Computed values

Q: What does HSE06+SOC give for n-type carriers in ZnAl2B28 in P1?
A: The Seebeck coefficient α for a doping density of 1e+18/cm³ at 900 K is -654 μV K⁻¹, the Seebeck coefficient α for a doping density of 1e+19/cm³ at 900 K is -470 μV K⁻¹, the Seebeck coefficient α for a doping density of 1e+20/cm³ at 900 K is -274 μV K⁻¹ and the Seebeck coefficient α for a doping density of 1e+21/cm³ at 900 K is -82 μV K⁻¹.

Q: What does r²SCAN give for BaMgCr2O8 in P-3m1 (remark: without LO-TO splitting)?
A: The highest Γ-point phonon frequency is 996 cm^-1.